Calculated properties

PtAgCu2 [I4/mmm], (100) surface, 8.0 Å film
functional: MACE-MPA-0 (machine-learned potential)
surface energy per unit area: 1.19 J/m²

Ru3Ni2Cu [C2]
functional: HSEsol
theoretical band gap E_g: 0.00 eV

NaNiAsO4 [R-3], Mo dopant on an As site, 1 of 6 replaced
functional: r²SCAN
total spin moment per cell: 11 μ_B
maximum atom-resolved spin moment: 1.679 μ_B

Mg2Cd3S3Se2 [Imm2]
functional: HSE
theoretical E_g^dir: 2.326 eV